First-principles data

rev-vdW-DF2 predicts that the C54-TiSi2(111) surface step SiHCl3(a) → SiHCl2(a) + Cl(a) (Si-terminated, 4.4 CH3CH(CH3)O/nm² preadsorbed) (lateral cell area: 1.36 nm²) (remark: the layer has a lower arrangement that the search missed; the surface itself rearranges; counts from the reactant's rearranged layer; the search may have missed a lower arrangement of the layer; the barrier may be too low, as DFT didn't follow the whole path; a lower path may have been missed) has a Cl-Si bond length in the transition state (breaking bond) of 2.62 Å, a transition-state imaginary-mode wavenumber with immobile slab atoms, sign dropped of 138 1/cm, a net QTAIM charge on the adsorbate in the transition state of -0.64 e and an E_ZPE(TS) − E_ZPE(IS) of -0.07 eV. rev-vdW-DF2 gives SiCl4(ads) → SiCl3(ads) + Cl(ads) on the Ni(111) surface a Cl-Si bond length in the transition state (breaking bond) of 2.09 Å, a transition-state imaginary-mode wavenumber with immobile slab atoms, sign dropped of 113 1/cm, a net QTAIM charge on the adsorbate in the transition state of -0.10 e and an E_ZPE(TS) − E_ZPE(IS) of -0.03 eV.